monoclinic RbAgSb2S4 (C2) by GGA-PBEsol (remark: doubtful) => average electronic part of the relative permittivity 7.014, zero-frequency electronic refractive index (directional average) 2.648
orthorhombic Ba2SnS4 (Ama2) by GGA-PBEsol => average electronic part of the relative permittivity 5.369, zero-frequency electronic refractive index (directional average) 2.317
SrAgPO4 (Cmcm) by r²SCAN => average electronic part of the relative permittivity 3.172, zero-frequency electronic refractive index (directional average) 1.781
orthorhombic Sr3CaSO3 (Amm2) by r²SCAN => average electronic part of the relative permittivity 3.881, zero-frequency electronic refractive index (directional average) 1.970
trigonal KNaZn2P2 (P-3m1) by SOGGA (remark: doubtful) => average electronic part of the relative permittivity 8.643, zero-frequency electronic refractive index (directional average) 2.940
monoclinic Y2B2O4SeS (Cm) by GGA-PBEsol => average electronic part of the relative permittivity 4.149, zero-frequency electronic refractive index (directional average) 2.037
monoclinic Li2Ga2S2TeSe (C2) by GGA-PBEsol => average electronic part of the relative permittivity 6.096, zero-frequency electronic refractive index (directional average) 2.469
monoclinic BAl2N3 (Cc) by r2SCAN+D4 => average electronic part of the relative permittivity 4.482, zero-frequency electronic refractive index (directional average) 2.117
CsRbPdH4 (P-4n2) by GGA-PBEsol => average electronic part of the relative permittivity 2.980, zero-frequency electronic refractive index (directional average) 1.726, signed birefringence (nε − nω) 0.025
tetragonal ordered ZnSe0.4Te0.6 (I-4m2) by GGA-PBEsol (remark: doubtful) => average electronic part of the relative permittivity 8.585, orientation-averaged phonon thermal conductivity at 300 K 10.79 W/m·K, 300 K lattice thermal conductivity (LTC) transverse to the c axis 11.93 W/m·K, average lattice thermal conductivity of the isotopically pure crystal at 300 K 11.15 W/m·K, zero-frequency electronic refractive index (directional average) 2.930
tetragonal BaHfN2 (P4/nmm) by DFT-LDA (remark: doubtful) => average electronic part of the relative permittivity 7.625, zero-frequency electronic refractive index (directional average) 2.761
tetragonal Ba2ScNaO4 (P4/mmm) by r²SCAN (remark: doubtful) => average electronic part of the relative permittivity 4.191, zero-frequency electronic refractive index (directional average) 2.047
SiO2 (Ibam) by r2SCAN+D3(BJ)-ATM => average electronic part of the relative permittivity 2.372, zero-frequency electronic refractive index (directional average) 1.540; vs experimental value: SiO2 (amorphous): refractive index 1.46 (infrared); SiO2 (phase not stated): electronic permittivity 2.3 (square of refractive index)
rhombohedral NaSr2InI6 (R3) by GAM => average electronic part of the relative permittivity 3.707, zero-frequency electronic refractive index (directional average) 1.925, signed birefringence (nε − nω) -0.018
Ca2S3O3 (C2) by BLYP (remark: doubtful) => average electronic part of the relative permittivity 5.968, zero-frequency electronic refractive index (directional average) 2.443
Ga4AlP3As2 (R3m), -1.5% biaxial strain in the (10-10) plane by GGA-PBEsol (remark: doubtful) => average electronic part of the relative permittivity 10.91, zero-frequency electronic refractive index (directional average) 3.303
monoclinic Sr2Ca4TeSe2S3 (C2) by GGA-PBEsol => average electronic part of the relative permittivity 5.602, zero-frequency electronic refractive index (directional average) 2.367
monoclinic KBaGaO3 (C2/m) by GGA-PBEsol => average electronic part of the relative permittivity 3.429, zero-frequency electronic refractive index (directional average) 1.852
YAgTeSe (Cmm2) by GGA-PBEsol (remark: doubtful) => average electronic part of the relative permittivity 11.24, zero-frequency electronic refractive index (directional average) 3.353
rhombohedral Li4RaSb2 (R-3m) by GGA-PBEsol (remark: doubtful) => average electronic part of the relative permittivity 10.07, zero-frequency electronic refractive index (directional average) 3.174
tetragonal Lu2TaNbO8 (I-4) by GGA-PBEsol => average electronic part of the relative permittivity 4.921, zero-frequency electronic refractive index (directional average) 2.218, signed birefringence (nε − nω) -0.069
trigonal PdAg2F6 (P-31m) by GGA-PBEsol (remark: doubtful) => average electronic part of the relative permittivity 9.572, zero-frequency electronic refractive index (directional average) 3.094
trigonal LaAu2InO4 (P-3m1) by r2SCAN+D3(BJ)-ATM (remark: doubtful) => average electronic part of the relative permittivity 5.374, zero-frequency electronic refractive index (directional average) 2.318
cubic Rb2NaAlH6 (Fm-3m) by PBEsol+D3(BJ) => average electronic part of the relative permittivity 3.478, zero-frequency electronic refractive index (directional average) 1.865, signed birefringence (nε − nω) 0.000